Computed values

## Ge6SnSe8 [R-3], sheet, 1 layer
HISS results
calculated smallest valence-to-conduction band gap at the same k-point: 1.568 eV
directionally averaged hole effective mass (harmonic mean): 0.517 mₑ

## VCoO4 [Cmcm]
HSE results
calculated smallest valence-to-conduction band gap at the same k-point: 3.279 eV

## TaGaSrO5 [C2/c]
r²SCAN results
calculated smallest valence-to-conduction band gap at the same k-point: 4.229 eV

## ordered Hf0.75Zr0.25S0.5Se1.5 [Pm]
HSE06+D3 results
calculated smallest valence-to-conduction band gap at the same k-point: 1.358 eV

## BaLiP(11-20) surface [P-6m2], 17.5 Å thick
HISS results
calculated smallest valence-to-conduction band gap at the same k-point: 1.367 eV

## Ag2NaCl3(100) surface [I4/mmm], 9.7 Å thick
HISS results
calculated smallest valence-to-conduction band gap at the same k-point: 3.692 eV

## In2Ga2Se5Te [Cm]
HISS results
calculated smallest valence-to-conduction band gap at the same k-point: 1.195 eV

## ScZrTaO6 [P42nm], (100) surface, 4.8 Å film
r²SCAN results
calculated smallest valence-to-conduction band gap at the same k-point: 4.498 eV

## CoPSe [P213], (001) surface, 8.3 Å film
HSEsol results
calculated smallest valence-to-conduction band gap at the same k-point: 1.025 eV

## ordered In0.8Al0.2P0.4Sb0.6(010) surface [Cm], 8.7 Å thick
HSE results
calculated smallest valence-to-conduction band gap at the same k-point: 1.566 eV

## ordered AlP0.8Sb0.2(100) surface [I-4], 4.4 Å thick
rev-vdW-DF2 results
calculated smallest valence-to-conduction band gap at the same k-point: 0.360 eV

## β-SrCN2 [R-3m]
HSE results
calculated smallest valence-to-conduction band gap at the same k-point: 5.350 eV

## Sn2HfS6 [C2/m], 2D form, number of layers: 2
r²SCAN results
calculated smallest valence-to-conduction band gap at the same k-point: 1.819 eV

## ordered Mg0.25Cd0.75Te [Cm]
HSE results
calculated smallest valence-to-conduction band gap at the same k-point: 1.898 eV

## YScCS [R3m], (11-20) surface, 5.3 Å film
EV93 results
calculated smallest valence-to-conduction band gap at the same k-point: 0.466 eV

## HgNaPS4(100) surface [I-4], 9.5 Å thick
HSE results
remark: doubtful: the cells may differ in a second way, such as a distortion that only some of them made, so their differences needn't come from the stated change
calculated smallest valence-to-conduction band gap at the same k-point: 3.552 eV